layered perovskite Sr2MoO4 (I4/mmm) by DFT-r2SCAN → average 700–1350 nm optical absorption per particle volume for a small spherical nanoparticle in water 16.8 μm² per μm³, average 400–700 nm optical absorption per particle volume for a small spherical nanoparticle in water 10.0 μm² per μm³